Calculated properties

We ran r²SCAN+D3(BJ) on W4SeS7 [Cm] (remark: doubtful) and found that its electron band mass is 0.53 m_e. We ran r²SCAN+D3(BJ) on Al₅AgTi₄ [P4/mmm] and found that its mean atomic volume is 16 Å^3/atom. We ran PET-OMAD-S (machine-learned potential) on Mo on the vanadium site in L12 Rh₃V (1 out of 8) and found that its energy of substitution is 0.7 eV. We ran DFT (PBEsol) on a (1 0 1)-oriented surface of Au₂Ti [I4/mmm] (thickness t = 9.5 Å) and found that its net magnetic moment μ is 0.1 μ_B/atom.